Calculated properties

| compound | symmetry | theory | remark | ΔE_mix vs. P-62m Y3RhAl3Ge2 and P-62m Y3RhIn3Ge2 [meV per atom] |
|---|---|---|---|---|
| Y3RhAlIn2Ge2 | Ama2 | DFT-HSE06 | doubtful: it includes the strain energy of another functional's geometry | 3.863 |